platinum tin telluride (PtSnTe) (P2$_{1}$3, #198), $\mathrm{H_{i}}$ center
functional: r²SCAN
remark: may include the filling of a band
E$_{b}$ of one added H atom: -0.54 eV